First-principles data

Formula	Space group	Case	Theory	Remark	Result
Pb3ZrTi2O9	No. 6	(001) plane strained biaxially by +3.6%, remaining dimensions unchanged	DFT (PBEsol)	-	mean distance to the nearest neighbour 2.022 Å; shortest distance from O to its first shell of neighbours 1.747 Å; longest distance from O to its first shell of neighbours 2.269 Å
α′-Ag3In	No. 221	+3% [001] uniaxial strain, lateral dimensions fixed	DFT (PBE)	-	mean distance to the nearest neighbour 2.995 Å; shortest distance from In to its first shell of neighbours 2.995 Å; longest distance from In to its first shell of neighbours 3.041 Å
Ru2Ni2Cu	No. 12	(100) plane strained biaxially by -2.4%, remaining dimensions unchanged	DFT (PBEsol)	-	mean distance to the nearest neighbour 2.449 Å; shortest distance from Ni to its first shell of neighbours 2.397 Å; longest distance from Ni to its first shell of neighbours 2.596 Å
Ca3Al2N4	C2/c	+2% uniaxial strain along [001], other dimensions held	DFT (PBE)	-	mean distance to the nearest neighbour 2.106 Å; shortest distance from Al to its first shell of neighbours 1.922 Å; longest distance from Al to its first shell of neighbours 1.980 Å
CaO	-	atomically thin sheet	DFT (PBE)	doubtful	mean distance to the nearest neighbour 2.355 Å
SnCdSeTe	R3m	on the lattice of SnGeSeTe	rVV10	-	mean distance to the nearest neighbour 2.981 Å; mean distance from the Cd site to its 6 nearest neighbours 3.023 Å
Ru7Rh3	No. 187	shear strain of +1.5% between the [1-100] and [0001] directions	DFT (PBEsol)	-	mean distance to the nearest neighbour 2.614 Å; shortest distance from Ru to its first shell of neighbours 2.595 Å; longest distance from Ru to its first shell of neighbours 2.693 Å
GeSb2S2Te2	-	sheet, +1.6% biaxial strain in its plane	rVV10	-	mean distance to the nearest neighbour 2.850 Å; height between the outermost atoms 10.78 Å; shortest distance from Sb to its first shell of neighbours 2.741 Å; longest distance from Sb to its first shell of neighbours 3.216 Å
CdO	-	sheet	DFT (PBE)	-	mean distance to the nearest neighbour 2.285 Å; height between the outermost atoms 2.474 Å; lattice constant a 3.232 Å; mean distance from the Cd site to its 4 nearest neighbours 2.286 Å
HgAlGaS4	No. 3	shear strain of +4.5% between the [010] and [100] directions	DFT (PBEsol)	-	mean distance to the nearest neighbour 2.305 Å; shortest distance from Hg to its first shell of neighbours 2.528 Å; longest distance from Hg to its first shell of neighbours 2.555 Å
Ta3AlC2 MAX phase	-	(0001) plane strained biaxially by +3.6%, remaining dimensions unchanged	DFT (r2SCAN)	-	mean distance to the nearest neighbour 2.347 Å; shortest distance from Al to its first shell of neighbours 2.918 Å; longest distance from Al to its first shell of neighbours 3.200 Å
tetragonal perovskite SrZrO3	-	-3% [110] uniaxial strain, lateral dimensions fixed	DFT (PBE)	-	mean distance to the nearest neighbour 2.183 Å; shortest distance from O to its first shell of neighbours 2.062 Å; longest distance from O to its first shell of neighbours 2.110 Å